Q: What does PBE0 give for elpasolite Cs2KAlF6 (space group Fm-3m)?
A: The calculated smallest direct gap is 9.745 eV.

Task: estimate the DFT (PBEsol) result for Si2GeS6 (space group Fdd2).
Answer: electron effective mass m* 0.88 mₑ

Task: estimate the LDA (VWN) result for SrNi2Si2 (space group I4/mmm).
Answer: calculated VBM–CBM gap 0.00 eV

Q: What does hybrid DFT (HSE06) give for VCo3S4 (space group P-43m)?
A: The single-crystal elastic constant C11 is 119.2 GPa, the single-crystal elastic constant C12 is 28.29 GPa and the single-crystal elastic constant C44 is -6.54 GPa.

Q: What does DFT-LDA give for gamma′-Pt3Al (-1.6% isotropic strain within the (110) plane) (remark: without LO-TO splitting)?
A: The highest-frequency Γ mode without LO–TO splitting is 259 cm-1.

Q: What does GFN1-xTB (tight binding) give for In2Al2P3As (space group Pmm2)?
A: The average volume per atom is 23.9 Å3/atom.

Q: What does DFT (PBEsol) give for Ca3MgPSbI2 (space group Pm) (remark: without LO-TO splitting)?
A: The highest-frequency Γ mode without LO–TO splitting is 283 cm-1.

Task: estimate the DFT (r2SCAN) result for LaSn2Sb (space group P4/mmm).
Answer: lattice constant a 4.679 Å, unit-cell parameter c 5.118 Å, crystallographic density Dx 7.380 g cm⁻³ and mean NN distance 3.309 Å